Calculated properties

hexagonal Mn$_{3}$ReTi$_{2}$ in P6$_{3}$/mmc, no. 194 by r2SCAN → net moment 0.00 μB/atom
tetragonal Mo$_{4}$Ba$_{3}$O$_{13}$ in I4/mmm, no. 139 by r2SCAN → net moment 0.00 μB/atom
K2TiSe3 (potassium titanium selenide) in Cmc21 by PBE → net moment 0.00 μB/atom
rhombohedral TiBH in R$\bar{3}$m, no. 166 by r2SCAN → net moment 0.00 μB/atom
Na6Pt3H10 in I4/mmm by r2SCAN → net moment 0.00 μB/atom
hexagonal NiNbP in P$\bar{6}$2m, no. 189 by r2SCAN → net moment 0.00 μB/atom
hexagonal NpK$_{2}$F$_{6}$ in P$\bar{6}$2m, no. 189 by r2SCAN → net moment 0.00 μB/atom
cubic CoB$_{2}$ in Fm$\bar{3}$m, no. 225 by PBE → net moment 0.00 μB/atom